{"compound": "hexagonal ruthenium metal", "space_group": "No. 194", "system": "freestanding (11-20) thin film (t = 0.68 nm), 5 layers of atoms, upper face decorated with ordered fluorine adatoms at an areal density of 5 nm⁻²", "method": "r²SCAN", "remark": "magnetic here, unlike the bulk, perhaps spuriously", "relaxed d_1,2 (top layer = 1) [Å]": 1.278, "relaxed d_2,3 (top layer = 1) [Å]": 1.352, "relaxed d_3,4 (top layer = 1) [Å]": 1.360}
{"compound": "orthorhombic Cu₃Al", "space_group": "No. 59", "system": "freestanding (010) thin film (t = 0.64 nm), with a the shorter of a and b, 5 atomic layers, both terminations Al/Cu", "method": "r²SCAN", "relaxed d_1,2 (top layer = 1) [Å]": 1.174, "relaxed d_2,3 (top layer = 1) [Å]": 1.357, "relaxed d_3,4 (top layer = 1) [Å]": 1.357}
{"compound": "ZrN", "space_group": "Fm-3m", "system": "free-standing 1.78 nm thick (110) film, 11 atomic layers", "method": "r²SCAN", "remark": "magnetic here, unlike the bulk, perhaps spuriously", "relaxed d_1,2 (top layer = 1) [Å]": 1.453, "relaxed d_2,3 (top layer = 1) [Å]": 1.689, "relaxed d_3,4 (top layer = 1) [Å]": 1.629}
{"compound": "cubic platinum dialuminide", "space_group": "No. 225", "system": "freestanding (110) thin film (t = 1.25 nm), thickness of 6 atomic planes", "method": "r²SCAN", "relaxed d_1,2 (top layer = 1) [Å]": 1.991, "relaxed d_2,3 (top layer = 1) [Å]": 2.083, "relaxed d_3,4 (top layer = 1) [Å]": 2.089}
{"compound": "cubic PtAl", "space_group": "No. 198", "system": "freestanding (100) thin film (t = 1.22 nm), 10 atomic layers, both surfaces ending in Al/Pt, truncated 0.92 Å above the next Al/Pt layer, ordered top-side O adsorbate layer, 4.2 × 10¹⁴ atoms/cm²", "method": "r²SCAN", "relaxed d_1,2 (top layer = 1) [Å]": 0.770, "relaxed d_2,3 (top layer = 1) [Å]": 1.661, "relaxed d_3,4 (top layer = 1) [Å]": 0.908}
{"compound": "cubic niobium metal", "space_group": "No. 229", "system": "freestanding (110) thin film (t = 0.7 nm), 3 layers of atoms, upper face decorated with ordered nitrogen adatoms at an areal density of 6.4 nm⁻²", "method": "r²SCAN", "relaxed d_1,2 (top layer = 1) [Å]": 2.408, "relaxed d_2,3 (top layer = 1) [Å]": 2.234}
{"compound": "TaN", "space_group": "P-6m2", "system": "free-standing 1.3 nm thick (0001) film, 9 atomic layers, both faces Ta-terminated, with 6.7 N atoms/nm² adsorbed in an ordered layer on the top face", "method": "r²SCAN", "relaxed d_1,2 (top layer = 1) [Å]": 1.526, "relaxed d_2,3 (top layer = 1) [Å]": 1.408, "relaxed d_3,4 (top layer = 1) [Å]": 1.452}
{"compound": "cubic nickel", "space_group": "No. 225", "system": "freestanding (100) thin film (t = 2.94 nm), thickness of 17 atomic planes", "method": "GGA-PBEsol", "relaxed d_1,2 (top layer = 1) [Å]": 1.671, "relaxed d_2,3 (top layer = 1) [Å]": 1.745, "relaxed d_3,4 (top layer = 1) [Å]": 1.738}